Simulation summary

Compound; Symmetry; Case; measured; Theory; Remark; Result
ordered ZnSn0.5Ge0.5N2; Pc, no. 7; (010) in-plane biaxial strain of -1.5%, no out-of-plane cell relaxation; -; DFT (PBE); -; "nearest-neighbor distance averaged over all atoms 1.950 Å; minimum distance from Zn to its nearest neighbors 2.010 Å; first-shell Zn bond distance (max.) 2.101 Å"
PbCdSSe; R3m, no. 160; +2% (11-20) biaxial strain; -; PET-OMAD-S (machine-learned potential); -; "strain energy 5.071 meV/atom; average in-plane stress (tensile positive) 1.646 GPa"
LuCuPI; P3m1, no. 156; -; -; PET-OMat-S+D3(BJ) (machine-learned potential); without LO-TO splitting; ω_max(Γ) 383 cm^-1
InGaNSb; P3m1, no. 156; -; -; DFT-LDA; doubtful; mean magnitude of the group velocity on the Fermi surface 4.328 10⁵ m/s
Cu4Sc3GaO8; P-3m1, no. 164; in the unit cell of Cu4In3GaO8; -; BLYP+U; -; theoretical band gap 1.12 eV
cubic CaZrO3; Pm-3m, no. 221; in the unit cell of SrZrO3; -; GW (G0W0 from PBE); -; theoretical band gap 4.78 eV
GdRuNiSi2; I-4m2, no. 119; -; -; DFT (PBE); -; "lattice parameter a 3.985 Å; length of lattice vector c 10.07 Å; mass density 7.750 g/cc; nearest-neighbor distance averaged over all atoms 2.506 Å; minimum distance from Si to its nearest neighbors 2.362 Å; first-shell Si bond distance (max.) 2.498 Å"
ordered ZnS0.5Se0.5; R-3m, no. 166; -; -; r2SCAN meta-GGA; doubtful: it includes the strain energy of another functional's geometry; enthalpy of formation -0.58 eV atom⁻¹
ordered Sc0.5In0.5N; R-3m, no. 166; -; -; DFT (PBE); -; "lattice parameter a 3.280 Å; length of lattice vector c 15.74 Å; mass density 6.379 g/cc; nearest-neighbor distance averaged over all atoms 2.284 Å"
SnO; Pmn21, no. 31; -; SnO (P4/nmm): formation enthalpy = -285 kJ/mol, or -1.477 eV/atom (298 K); r²SCAN+rVV10; doubtful: it includes the strain energy of another functional's geometry; enthalpy of formation -1.39 eV atom⁻¹
La4Y2O9; C2/m, no. 12; (001) in-plane biaxial strain of -2.25%, no out-of-plane cell relaxation; -; r2SCAN meta-GGA; -; electron effective mass m* 1.30 m₀
HfZrCu2Si4; P4mm; -; -; DFT (PBE); -; enthalpy of formation -0.50 eV atom⁻¹